Simulation summary

Cd3S2Se (R3m)
functional: r2SCAN meta-GGA
remark: doubtful
static k value: 9.3

Sr2CaMg6Sb6 (P-31m)
functional: r2SCAN meta-GGA
heat of formation: -0.91 eV/atom

pyrite-type SiO2 (Pa-3)
functional: DFT (PBEsol)
theoretical band gap: 4.38 eV
observed: SiO2 (quartz, P3121): band gap 9.0 eV (approximate)

InAl4P2As3 (R3m)
functional: PET-OMat-S (machine-learned potential)
elastic modulus C44: 33.50 GPa
Poisson's ratio (Voigt–Reuss–Hill average): 0.263
estimated Vickers hardness (empirical correlation): 5.718 GPa
longitudinal sound velocity vl (polycrystalline): 5.718 km s⁻¹
isotropic aggregate VS: 3.244 km s⁻¹
Debye temperature (elastic): 374.9 K

Ba2AgMg (Amm2)
functional: HSE06 hybrid DFT
theoretical band gap: 0.00 eV

Hf3TiN (Pm-3m)
functional: HSE06 hybrid DFT
density of states within about 0.2 eV of the Fermi energy: 0.765 states/eV per atom

AlAsO4 (I41md)
functional: r2SCAN meta-GGA
reciprocal of the direction-averaged inverse hole effective mass: 1.352 m_0
relative total energy (I-4 phase taken as zero): -12.76 meV/atom

RbAsCl3F (P1)
functional: SCAN0
theoretical direct gap Eg,dir: 5.771 eV

Cd2Hg2SeTe3 (R3m)
functional: DFT-LDA
lowest zone-centre optic mode frequency (negative when imaginary): 18.11 cm⁻¹

ZrRh (Pnma), fixed ZrAl cell
functional: HSE12s
density of states within about 0.2 eV of the Fermi energy: 0.468 states/eV per atom

MgAg2SiS4 (I-42m)
functional: SevenNet-l3i5 (machine-learned potential)
arithmetic mean of the Voigt and Reuss shear moduli: 15.07 GPa
Hill-averaged Young's modulus: 41.56 GPa
elastic modulus C11: 71.27 GPa
elastic modulus C12: 51.54 GPa
elastic modulus C13: 48.79 GPa
elastic modulus C33: 72.77 GPa

ZrZn2Ga (I4/mmm)
functional: DFT (PBEsol)
elastic modulus C13: 72.85 GPa
elastic modulus C33: 127.2 GPa
elastic modulus C44: 25.50 GPa
polarization-averaged intraband plasma energy: 5.753 eV
ab-plane unscreened plasma frequency: 5.378 eV
unscreened plasma frequency along c: 6.438 eV